DFT results

With DD-PBE0 on HSE06 geometries, we obtain for La on Hf's site next to Y on Hf's site in monoclinic HfO2 (P21/c) (charge -1, spin 1/2, about C1 symmetry, nucleus: Hf with 7 O at 2.03 to 2.30 Å, 4.0 Å from the atom with the most spin) (remark: this charge is never the stable one; the isotropic part lacks core polarization) an isotropic ¹⁷⁷Hf hyperfine coupling a of 7.56 MHz and an axial ¹⁷⁷Hf hyperfine coupling b (A∥ = a + 2b) of 3.38 MHz.